{"formula": "wurtzite GaN", "sg": "P63mc", "case": "Zn–F defect pair (ZnGa–FN), charge 0, spin 1/2, about C1 symmetry, nucleus: Ga with 4 N at 1.94 to 1.95 Å, 3.15 Å from the atom with the most spin", "xc": "PBEsol on HSE06 geometries", "remark": "this charge is never the stable one", "CQ(⁶⁹Ga) [MHz]": 2.08, "atomic spin population (Voronoi partitioning) [electrons]": 0.010}
{"formula": "monoclinic Ga2O3", "case": "Ga–Mg defect pair (Ga_i–Mg_Ga), charge +1, spin 1/2, on the Ga site with 6 O at a mean 2.00 Å, about C1 symmetry, nucleus: Ga with 4 O at 1.82 to 2.02 Å and 1 Ga at 2.48 Å, part of the defect, 2.48 Å from the atom with the most spin", "xc": "PBEsol on HSE06 geometries", "remark": "this charge is never the stable one", "CQ(⁶⁹Ga) [MHz]": -29.3, "atomic spin population (Voronoi partitioning) [electrons]": 0.127}